Computed values

Task: estimate the r2SCAN result for interstitial hydrogen in low-density amorphous InGaZnO4 (5.24 g/cm³) (OH species in charge state -1, O–Zn bond length 1.97 Å, O–In bond length 2.14 Å, nonbonded H···O 1.82 Å to the next O) (remark: a learned potential made the glass; this method's wavenumbers just missed their lab check).
Answer: harmonic wavenumber of the O–H stretching mode 3461 1/cm, d(O–H) 0.978 Å and Bader charge of the hydrogen atom 0.60 e